alpha-quartz SiO2 (P3221), As on Si's site next to Sn on Si's site, charge 0, spin 1/2, about C1 symmetry, nucleus: Si with 4 O at 1.61 to 1.62 Å, 3.15 Å from the atom with the most spin by HSE06 hybrid DFT (remark: this charge is never the stable one) → net spin on the atom (in its Voronoi cell) 0.010 electrons, net s spin on the atom (in its PAW sphere) 0.002 electrons, net p spin on the atom (in its PAW sphere) 0.005 electrons, net d spin on the atom (in its PAW sphere) 0.004 electrons